First-principles data

| Crystal | System | Functional | Remark | Al solution energy referenced to α-Al2O3 and m-ZrO₂ [eV per Al] |
|---|---|---|---|---|
| freestanding (1̄11)-oriented monoclinic ZrO₂ (P21/c) thin film with a thickness of 6 cation layers | each face with 2 H₂O taken up, 2 Al-for-Zr substitution plus 1 O vacancy per 44 Å² cell, dopants in the slab center | LDA on r²SCAN+rVV10 geometries | not checked against measurements | 1.535 |